monoclinic SnSbSe₂ (P2₁/m), under biaxial strain of -1.5% in the (001) plane by DFT-HSE06 → calculated energy band gap 0.00 eV
cubic intermetallic HfPd₃ (Pm3̄m) by DFT-HSE06 → calculated energy band gap 0.00 eV